Computed values

According to DFT-PBEsol, a MgPbSnS3(11-20) slab (space group P3m1, no. 156) (7.9 Å film) has an average distance from each atom to its closest neighbor of 2.559 Å, a slab thickness between the outermost nuclei of 6.491 Å and a closest atom–atom distance of 2.450 Å.
At the DFT-r2SCAN level, a Ta2CN(11-20) slab (space group P3m1, no. 156) (4.8 Å film) shows an average distance from each atom to its closest neighbor of 2.019 Å, a slab thickness between the outermost nuclei of 3.491 Å and a closest atom–atom distance of 2.004 Å.
At the DFT-PBEsol level, a (010) film of Fe2CoPt3 (about 11 Å thick ({110} on the underlying tetragonal axes), with Ru for the outermost Fe) shows an average distance from each atom to its closest neighbor of 2.583 Å, a thickness between the outermost atoms of 9.416 Å and a nearest-neighbor distance between a substituted site and the rest of the film of 2.560 Å.
At the DFT-HSE06 level, a potassium hexafluoroarsenate(001) slab (space group C2/m, no. 12) (4.2 Å film) shows an average distance from each atom to its closest neighbor of 1.854 Å, a slab thickness between the outermost nuclei of 2.032 Å and a closest atom–atom distance of 1.735 Å.
According to DFT-r2SCAN, a MgHg4Se5(100) slab (space group I-4m2, no. 119) (4.3 Å film) has an average distance from each atom to its closest neighbor of 2.570 Å, a slab thickness between the outermost nuclei of 2.964 Å and a closest atom–atom distance of 2.505 Å.
At the DFT-r2SCAN level, an IrGa2O6(001) slab (space group Pnnm, no. 58) (12.5 Å film) shows an average distance from each atom to its closest neighbor of 1.907 Å, a slab thickness between the outermost nuclei of 11.18 Å and a closest atom–atom distance of 1.875 Å.
According to DFT-HSE06, a Ca2AuO2Br(11-20) slab (space group R-3m, no. 166) (9.4 Å film) has an average distance from each atom to its closest neighbor of 2.227 Å, a slab thickness between the outermost nuclei of 8.344 Å and a closest atom–atom distance of 1.993 Å.
At the DFT-r2SCAN level, a RuPtNi2Al4(110) slab (space group P4mm, no. 99) (10.6 Å film) shows an average distance from each atom to its closest neighbor of 2.482 Å, a slab thickness between the outermost nuclei of 8.700 Å and a closest atom–atom distance of 2.377 Å.
At the DFT-r2SCAN level, the (11-20) surface of LaHg2 (space group P6/mmm) (10.0 Å film) shows an average distance from each atom to its closest neighbor of 3.072 Å, a slab thickness between the outermost nuclei of 8.033 Å and a closest atom–atom distance of 2.849 Å.
At the DFT-r2SCAN level, a Ti4Ta2C5(110) slab (space group C2/m, no. 12) (13.3 Å film) shows an average distance from each atom to its closest neighbor of 2.064 Å, a slab thickness between the outermost nuclei of 12.31 Å and a closest atom–atom distance of 1.977 Å.
At the DFT-r2SCAN level, a Zr4PtAg(110) slab (space group P4/mmm, no. 123) (9.4 Å film) shows an average distance from each atom to its closest neighbor of 2.838 Å, a slab thickness between the outermost nuclei of 7.061 Å and a closest atom–atom distance of 2.712 Å.
At the DFT-HSE06 level, a K3Na2I5(010) slab (space group Immm, no. 71) (10.3 Å film) shows an average distance from each atom to its closest neighbor of 3.355 Å, a slab thickness between the outermost nuclei of 7.194 Å and a closest atom–atom distance of 3.176 Å.